Computed values

an isolated pair of neutral Tc and Os atoms (lowest electronic state found, relative to the separate atoms) was studied in scalar-relativistic PBE0 (remark: not checked against measurements; lacks spin-orbit coupling, which matters here), where its interaction energy (1.8 Å apart) equals -1.608 eV and its interaction energy (2 Å apart) equals -2.730 eV.
Mo((CH3)3CN)(N(CH3)2) dissociation to Mo(N(CH3)2) + (CH3)3CN (all species adsorbed on Mo(110)) was studied in harmonic transition-state theory on rev-vdW-DF2 (remark: this method missed its lab check on barriers; no saddle was found on the path), where its log10 of the forward rate constant in s⁻¹ (200 °C) equals 11.7, its log10 of the forward rate constant in s⁻¹ (300 °C) equals 12.1, its log10 of the forward rate constant in s⁻¹ (400 °C) equals 12.4 and its log10 of the backward rate constant in s⁻¹ (300 °C, per site at unit coverages) equals 10.8.
An O atom (bonded to 1 In, 1 Ga and 2 Zn; 3.28 Å from the defect) at an O vacancy (charge 0; the missing O was bonded to 3 In; nearest metals In at 1.7 Å, In at 2.0 Å, In at 2.6 Å, Zn at 3.3 Å and In at 3.6 Å) in amorphous 3:1:1 indium-gallium-zinc oxide was studied in r²SCAN (remark: such values missed their lab check; a learned potential made the glass), where its quadrupole coupling C_Q of ¹⁷O equals -2.91 MHz and its field-gradient asymmetry η equals 0.27.
Within PBEsol + Boltzmann transport with a constant mean free path, CaCdPb intermetallic [P-62m] (r2SCAN structure) (remark: the same calculation in r2SCAN missed its lab check; a component's sign depends on the scattering that is assumed) is found to have an ordinary weak-field Hall coefficient at 295 K (negative if electron-like) (field along a) of -13.7 ×10⁻¹⁰ m³/C, an ordinary weak-field Hall coefficient at 295 K (negative if electron-like) (field along c) of 2.25 ×10⁻¹⁰ m³/C and an ordinary weak-field Hall coefficient at 295 K (negative if electron-like) (averaged over directions) of -8.39 ×10⁻¹⁰ m³/C.
gaseous SiPh(OMe) (name: methoxo(phenyl)silicon) was studied in binary-encounter-Bethe (BEB) theory on Hartree-Fock orbitals with an ωB97M-V threshold (remark: not checked against measurements), where its total electron-impact ionization cross section at 70 eV equals 20.2 Å², its total electron-impact ionization cross section at 100 eV equals 19.5 Å², its total electron-impact ionization cross section at 200 eV equals 15.4 Å², its total electron-impact ionization cross section at 500 eV equals 8.99 Å² and its total electron-impact ionization cross section at 1000 eV equals 5.45 Å².
Pca2₁ HfO2 with La on 6.25% and Mo on 3.12% of the cation sites (stress-free, one quasi-random Hf29La2MoO64 cell, uniform polarization reversal with oxygen crossing the cation planes, through Pbcm) was studied in LDA (remark: the same calculation in r2SCAN+rVV10 missed its lab check; real films switch at far lower fields), where its intrinsic coercive field from the path's steepest slope (forward) equals 18.7 MV/cm and its intrinsic coercive field from the path's steepest slope (backward) equals 18.5 MV/cm.
the reaction RhCp(CO)2(g) + 5/4 O2(g) → Rh(s) + 3/4 CpH(g) + CO2(g) + 9/4 CO(g) + 1/4 H2O(g) was studied in rev-vdW-DF2 (remark: this method missed its lab check, putting depositions too far uphill), where its electronic reaction energy equals -3.54 eV, its reaction free energy with each gas at 1 bar (200 °C) equals -4.97 eV, its reaction free energy with each gas at 1 bar (300 °C) equals -5.24 eV and its reaction free energy with each gas at 1 bar (400 °C) equals -5.51 eV.
the decomposition of surface-bound CH3CH2CH to surface-bound CH3CH2C and hydrogen adatom on Ni(111) was studied in optB88-vdW//rev-vdW-DF2 (remark: the same calculation in rev-vdW-DF2 missed its lab check; the saddle is mainly another motion than the bond's breaking), where its activation barrier from the adsorbed reactant equals 0.18 eV.